With DFT-r2SCAN, we obtain for an In atom (with a share of the trapped electrons; neighbours O at 2.06, 2.09 and 2.31 Å; nearest metal Zn at 2.56 Å; 3.11 Å from the defect) at interstitial H (charge -1; as a hydroxyl; nearest metals Zn at 2.5 Å, Zn at 2.7 Å, In at 2.8 Å, Zn at 2.8 Å and In at 3.1 Å) in amorphous In-Zn-O with In:Zn = 1:2 (remark: a learned potential made the glass; it may ionize in a larger cell; metals trap two of the electrons, and in HSE06 such forms are almost never as stable as charge +1; includes a lasting rearrangement of the glass) a s-electron gain inside the atomic sphere vs. the same atom with no defect of 0.18.
With DFT-r2SCAN, we obtain for a Zn atom (with a share of the trapped electrons; neighbours O at 1.97, 2.07 and 2.14 Å; nearest metal In at 2.60 Å; 1.72 Å from the defect) at an O vacancy (charge 0; the missing O was bonded to 1 In and 2 Zn; nearest metals Zn at 1.7 Å, In at 1.8 Å, Zn at 2.4 Å, In at 3.5 Å and In at 3.5 Å) in amorphous In-Zn-O with In:Zn = 2:1 (remark: a learned potential made the glass; includes a lasting rearrangement of the glass) a s-electron gain inside the atomic sphere vs. the same atom with no defect of 0.07.